zirconium titanium oxide ZrTi3O8 (#21), under uniaxial strain of +1% in the [010] direction by GFN1-xTB (tight binding) -> volume 10.9 Å³ per atom
ScGaN2 (P4/mmm) by LDA -> volume 10.3 Å³ per atom
SiGe (Cm), -1.5% uniaxial strain along [100] by PBEsol -> volume 22.9 Å³ per atom
intermetallic NbTaCo6 (#123) by SevenNet-l3i5 (machine-learned potential) -> volume 12.1 Å³ per atom